Simulation summary

When a neutral vacancy on the platinum sublattice (VPt) (next to 4 Se and 2 Te) in Pt5S2Se6Te2 (Cm) (30-site supercell, all Δμ = 0 relative to the elemental phases) is calculated with HSE06+D3(BJ) (remark: doubtful: it includes the strain energy of another functional's geometry), the formation energy E_f is 3.78 eV.